[transition-state theory on r2SCAN+rVV10] Ru(0001) (clean surface), methoxo(methyl)bis(methylcyclopentadienyl)hafnium adsorbed on a full inhibitor layer of bis(dimethylamino)dimethylsilane (bound by SiMe2(NMe2)2 → SiC6H17N2* + ½ H2; 1.9 per nm²), less one molecule per cell,, cell footprint 1.57 nm², gas pressure set to 10 Pa (remark: not checked against measurements; with estimated vibrations): log10 of the fractional coverage of physisorbed or chemisorbed intact molecules in equilibrium with the gas at 250 °C, not counting reactions = -2.2
[PBE0-D3(BJ) on r2SCAN+rVV10 geometries] a-HfO2, reaction Hf-O + CH3OH → Hf-OCH3 + H-O of one molecule with one Hf-O bond, scission of a representative 2.2 Å bond, with 8 O around the attacked hafnium and 3 Hf around the leaving oxygen, whose other bonds lie 103° and 144° from it (remark: a learned potential made the glass; the attacked bond doesn't fully break): calculated band gap Eg at Γ for the transition structure = 6.15 eV, calculated Γ-point band gap of the product supercell = 6.02 eV